Calculated properties

In3Al2P5 [Cm], neutral Al vacancy (site 1 of 2), 30-atom cell, from the pure elements by SevenNet-l3i5 (machine-learned potential) => ΔEf 4.1 eV